Simulation summary

| formula | symmetry | system | functional | surface energy γ [J/m²] |
|---|---|---|---|---|
| AuRh2Hf2(100) slab | P4/mbm | 11.0 Å film | r²SCAN | 1.84 |